Calculated properties

Within PBEsol, Pb replacing As (PbAs) in hexagonal SrIn2As2 (P63/mmc) (1/12 substitution) (remark: doubtful) is found to have a substitution energy of 1.77 eV. A (11-20) slab of rhombohedral ordered Si0.5Ge0.5 (R3m) (d_slab = 13.9 Å, hydrogen termination) was studied in HSE06@PBE, where its electron affinity equals 3.42 eV. Within PBE, rhombohedral ordered LiTa0.5Nb0.5O3 (R3) is found to have a volume of 11.5 Å³ per atom. Within RPBE, the (001) surface of Sr (Fm-3m) (12.0 Å film) (remark: doubtful: it includes the strain energy of another functional's geometry) is found to have a surface energy of 0.31 J/m². Within HSE06@PBE, a sheet of Sb2Se2Te (R3m) (3 layers) is found to have a computed smallest direct gap of 0.308 eV. Within PBEsol, the (11-20) surface of CdZnS2 (R3m) (7.9 Å film) is found to have a mean distance to the nearest neighbour of 2.347 Å, a distance between the film's outermost nuclei of 6.693 Å and a shortest distance between two atoms of 2.243 Å. Within SCAN, a (110) slab of cubic dimagnesium silicide (Fm-3m) (4.5 Å thick film) is found to have an electron affinity of 3.12 eV. Within LDA, eta2-AlCu is found to have a density of states within about 0.4 eV of the Fermi level of 0.198 states/eV per atom. A (11-20) slab of rhombohedral ordered Mg0.5Zn0.5O (R-3m) (4.6 Å thick film) was studied in PBE0@PBE, where its computed band gap equals 2.58 eV. In the lab, Mg0.5Zn0.5O (alloy) shows a band gap of 4.5 eV (film). Within PBE, neutral Ge on the Te site (GeTe) (site 4 of 5) in monoclinic ordered Sn0.2Ge0.8Te (Cm) (30-atom host supercell, chemical potentials taken from the elemental phases) (remark: doubtful: it includes the strain energy of another functional's geometry) is found to have a formation energy of 1.12 eV. A (11-20) slab of rhombohedral ordered In0.2Ga0.8Sb (R3m) (4.5 Å thick film) was studied in PBE, where its ionization potential equals 4.83 eV. Al replacing Si (AlSi) in tetragonal PbSiC2 (P-4m2) (1/8 substitution) was studied in PBE+D3(BJ), where its computed widest gap near the Fermi level equals 0.942 eV and its computed gap between filled and empty levels equals 0.000 eV.